Calculated properties

Ni impurity in the coherent twin boundary (Σ3 [1-10](111) symmetric tilt) of FCC Rh, replacing Rh, 5.33 solute atoms per nm² | DFT (PBEsol) (remark: the functionals differ on the solute's moment) | Ni impurity moment: 0.00 μ_B